formula  case  functional  remark  Eel(S = 0) − Eel(S = 1) [eV]
gaseous VH(NHMe)3⁻  triplet, anion of: hydridotris(methylamido)vanadium  B2GP-PLYP-D3(BJ)//ωB97X-D3(BJ)  the singlet is spin-contaminated, so the true gap is probably about twice this  0.55
gaseous VCl3(NEt2)⁻  triplet, anion of: trichloro(diethylamido)vanadium  r2SCAN-D4//ωB97X-D3(BJ)  the singlet is spin-contaminated, so the true gap is probably about twice this  0.61